Simulation summary

Q: What does r²SCAN give for an O atom (neighbours Ga at 1.88 Å (which has 4 O), In at 2.07 Å (5 O), Ga at 2.14 Å (5 O), In at 2.42 Å (4 O); 3.25 Å from the defect) at an O vacancy (charge +1; the missing O was bonded to 1 In, 1 Ga and 1 Zn; nearest metals Zn at 1.9 Å, In at 2.1 Å, Ga at 2.1 Å, Ga at 3.1 Å and Zn at 3.7 Å) in InGaZnO4 in a low-density amorphous state at 4.75 g/cm³ (remark: a learned potential made the glass; this form is never the stable one in HSE06)?
A: The integrated s spin density within the atom's PAW sphere is 0.005 electrons and the p spin population ρp inside the atom's PAW sphere is 0.038 electrons.

Task: estimate the r²SCAN result for a Ga atom (neighbours O at 1.86, 1.87, 1.88 and 1.89 Å; nearest metal Ga at 3.00 Å; 2.06 Å from the defect) at an O vacancy (charge +1; the missing O was bonded to 3 Ga; nearest metals Ga at 1.7 Å, Ga at 1.9 Å, Ga at 2.1 Å, Ga at 2.8 Å and Zn at 3.1 Å) in amorphous Ga-Zn oxide (Ga:Zn = 5:1) (remark: a learned potential made the glass; this form is never the stable one in HSE06).
Answer: integrated s spin density within the atom's PAW sphere 0.003 electrons, p spin population ρp inside the atom's PAW sphere 0.002 electrons and d-orbital spin population in the atom's PAW sphere 0.003 electrons

Task: estimate the LAK on r2SCAN geometries result for a Ga atom (neighbours O at 1.83, 1.85 and 1.86 Å; nearest metal Zn at 2.88 Å; 1.85 Å from the defect) with the most spin in its sphere at an O vacancy (charge +1; the missing O was bonded to 1 In, 1 Ga and 2 Zn; nearest metals Ga at 1.9 Å, Zn at 2.0 Å, Zn at 2.3 Å, In at 2.8 Å and Ga at 3.5 Å) in amorphous In-Ga-Zn-O (In:Ga:Zn = 1:3:6) (remark: a learned potential made the glass; this form is never the stable one in HSE06).
Answer: integrated s spin density within the atom's PAW sphere 0.053 electrons, p spin population ρp inside the atom's PAW sphere 0.074 electrons and d-orbital spin population in the atom's PAW sphere 0.012 electrons

Task: estimate the r²SCAN result for a Zn atom (neighbours O at 1.97, 1.98, 2.13 and 2.27 Å; nearest metal In at 3.04 Å; 2.03 Å from the defect) at an O vacancy (charge +1; the missing O was bonded to 3 In and 1 Zn; nearest metals Zn at 2.0 Å, In at 2.1 Å, In at 2.5 Å, In at 3.0 Å and Zn at 3.6 Å) in amorphous In-Ga-Zn-O (In:Ga:Zn = 4:2:3) (remark: a learned potential made the glass; it may ionize in a larger cell; this form is never the stable one in HSE06).
Answer: integrated s spin density within the atom's PAW sphere 0.024 electrons, p spin population ρp inside the atom's PAW sphere 0.014 electrons and d-orbital spin population in the atom's PAW sphere 0.002 electrons

Task: estimate the r²SCAN result for an H atom (neighbours Zn at 1.73 Å (which has 4 O), Zn at 2.02 Å (5 O); nearest O at 2.45 and 2.50 Å) with the most spin in its sphere at interstitial H (charge 0; as H on metal; nearest metals Zn at 1.7 Å, Zn at 2.0 Å, Zn at 3.0 Å, Zn at 3.2 Å and In at 3.3 Å) in amorphous In-Ga-Zn oxide (In:Ga:Zn = 1:1:4) (remark: a learned potential made the glass; the structure isn't a minimum in HSE06; this form is never the stable one in HSE06).
Answer: integrated s spin density within the atom's PAW sphere 0.218 electrons

Q: What does r²SCAN give for a Ga atom (neighbours O at 1.80, 1.83 and 1.85 Å; nearest metal Ga at 2.89 Å; 2.4 Å from the defect) with the most spin in its sphere at an O vacancy holding one H (charge 0; as H on metal; the missing O was bonded to 3 Ga; nearest metals Ga at 1.8 Å, Ga at 1.8 Å, Ga at 2.4 Å, Ga at 3.4 Å and Ga at 3.5 Å) in amorphous oxide of In and Ga in the atomic ratio 1:5 (remark: a learned potential made the glass; this form is never the stable one in HSE06)?
A: The integrated s spin density within the atom's PAW sphere is 0.057 electrons, the p spin population ρp inside the atom's PAW sphere is 0.094 electrons and the d-orbital spin population in the atom's PAW sphere is 0.014 electrons.

Task: estimate the LAK on r2SCAN geometries result for an In atom (neighbours O at 2.12, 2.16, 2.20, 2.27 and 2.45 Å; nearest metal Ga at 3.15 Å; 2.01 Å from the defect) with the most spin in its sphere at an O vacancy (charge +1; the missing O was bonded to 2 In and 2 Ga; nearest metals In at 2.0 Å, In at 2.4 Å, Ga at 2.4 Å, Ga at 2.7 Å and Zn at 3.1 Å) in amorphous In-Ga-Zn-O (In:Ga:Zn = 2:3:1) (remark: a learned potential made the glass; it may ionize in a larger cell; this form is never the stable one in HSE06).
Answer: integrated s spin density within the atom's PAW sphere 0.109 electrons, p spin population ρp inside the atom's PAW sphere 0.069 electrons and d-orbital spin population in the atom's PAW sphere 0.003 electrons

Task: estimate the HSE06 on r2SCAN geometries result for an In atom (neighbours O at 2.08, 2.10, 2.18 and 2.35 Å; H at 1.78 Å; nearest metal Zn at 3.07 Å; 1.78 Å from the defect) at an O vacancy holding one H (charge 0; as H on metal; the missing O was bonded to 2 In and 2 Zn; nearest metals In at 2.0 Å, Zn at 2.0 Å, In at 2.2 Å, Zn at 2.7 Å and Ga at 3.6 Å) in amorphous In-Ga-Zn-O (In:Ga:Zn = 5:1:6) (remark: a learned potential made the glass; this form is never the stable one in HSE06).
Answer: integrated s spin density within the atom's PAW sphere -0.003 electrons, p spin population ρp inside the atom's PAW sphere 0.006 electrons and d-orbital spin population in the atom's PAW sphere 0.007 electrons